SiSeS (space group No. 14) was studied in B3LYP, where its net spin moment equals 0.00 Bohr magnetons per atom.
Zn3CoFe8O16 (space group No. 160) (gap: HSE06, wavelength: 365, period: 100, width: 30, height: 150) was studied in r2SCAN+U with the gap of HSE06, with independent particles, where its n_film(365 nm) equals 2.61 and its k (film, λ = 365 nm) equals 0.29.
rock-salt NbC (space group Fm-3m) was studied in r²SCAN, where its B0 equals 313 GPa. Experiment gives NbC (Fm-3m) a bulk modulus of 311 GPa (NaCl type).
Within r²SCAN, NaPr3Ge4O13 (space group P-1) is found to have a crystal density of 5.55 g/cm3 and an energy relative to competing phases of -5 meV per atom.
Within r2SCAN+U, Ga2V4O11 (space group P-1) is found to have a G-modulus of 97 GPa and a modulus of elasticity of 253 GPa.
Within r²SCAN, Sc4SbTe4 (space group No. 12) is found to have a crystal density of 5.35 g/cm3, an energy relative to competing phases of 8 meV per atom, an atomization energy per atom of 4.45 eV per atom and a density of states at the Fermi level of 0.31 per eV per atom.
The (310) surface of MgZr3 (space group Pm-3n) was studied in r²SCAN, where its γ_surf equals 1.63 J/m^2.
Within r2SCAN+rVV10, AlPSe2S2 (space group No. 16) is found to have a net spin moment of 0.00 Bohr magnetons per atom.
CuMnHfS4 (space group No. 74) was studied in r²SCAN, where its G-modulus equals 34 GPa and its modulus of elasticity equals 89 GPa.
Within r²SCAN, CuMg3O4(100) (space group No. 221) is found to have a γ_surf of 0.99 J/m^2.
Within r²SCAN, HgTi3N2 (space group No. 194) is found to have a G-modulus of 111 GPa and a modulus of elasticity of 277 GPa.
Within r2SCAN+U, LaCuO3 (space group No. 167) is found to have a r2SCAN+U BTE phonon MFP at 50% thermal conductivity accumulation at 300 K of 2.8 nm and a four-phonon contribution to the total scattering rate of heat-carrying phonons at 300 K (BTE, r2SCAN+U) of 15.0 %.
Within HSE, Li6Fe2O7 (space group P-1) is found to have a highest Γ-point phonon frequency without LO–TO splitting (HSE06) of 728 1/cm, a HSE06 differential Raman cross section per unit volume of the most intense peak above 50 cm⁻¹ of 502.0 10⁻⁹ per cm and steradian, a total Raman dS/dΩ (HSE06, non-LO modes with ω > 50 cm⁻¹) of 2321.3 10⁻⁹ per cm and steradian and an area of the most intense Raman band as a percentage of the total spectral area (HSE06) of 22 %.
epsilon-Au3In(001) was studied in r²SCAN, where its workfunction equals 4.88 eV.
lepidocrocite (iron oxyhydroxide) (space group No. 63) was studied in r2SCAN+U, where its crystal density equals 4.19 g/cm3 and its energy relative to competing phases equals 60 meV per atom. Experimentally, it has a density of 4 g/cm³ (lepidocrocite, specific gravity).
GaAl3(221) (space group No. 221) was studied in r2SCAN+rVV10, where its γ_surf equals 1.02 J/m^2.
Within r2SCAN, from the Fermi surface, Ta4CN (space group No. 12) is found to have an average unscreened plasma frequency of 5.53 eV.
Within HSE, Ba5Cr5O14 (space group No. 164) is found to have a computed minimum direct band gap of 0.59 eV.
Within r2SCAN+rVV10, LiLa(CN2)2 (space group No. 11) is found to have a computed E_gap of 3.46 eV.
Hg2CdTe2S (space group No. 44) was studied in HSE, where its computed minimum direct band gap equals 0.34 eV.
SrAlTaO5 (space group C2/c) was studied in HSE, where its formation energy equals -3.16 eV per atom.
Within r²SCAN, Ti2AlC MAX phase (space group No. 194) is found to have a net spin moment of 0.00 Bohr magnetons per atom.
Within Boltzmann equation in r2SCAN+D4, SiTe (silicon monotelluride) (space group No. 62) is found to have a relative coherence contribution to the lattice thermal conductivity at 300 K (BTE, r2SCAN) of 2.00 % and a r2SCAN BTE mode-averaged phonon linewidth normalized by frequency at 300 K of 1.50 %.
GeO (germanium monoxide) (space group No. 19) was studied in r²SCAN, where its r2SCAN electronic dielectric constant equals 6.38.